Computed values

Crystal & System & Theory & Remark & d$_{min}$(F_ads–Al_surf) [Å] & max. F-Al bond length (adsorbate-substrate) [Å] & Height along the surface normal, measured from the adsorbate-free slab's topmost heavy atom [Å] \\
\hline
amorphous Al$_{2}$O$_{3}$ bearing 7.2 fluorine atoms per square nanometer & F atom (bonded to 2 Al of the surface) of reacted XeF2 (split into Xe (with no bond to the surface) and 2 × F (on Al)), at a coverage of 0.90/nm² & r2SCAN+rVV10 & one small patch, and a learned potential made the glass; the surface is metastable, as it has a lower form; other products may be lower & 1.76 & 1.78 & -2.3 \\
bare NiAl(110) & F atom (bonded to 2 Al of the surface; one of 2 alike) of reacted NF3 (split into N (on Al and Ni) and 3 × F (on Al)), coverage 1.08 per nm² & r2SCAN+rVV10 & other products may be lower & 1.83 & 1.96 & 1.5 \\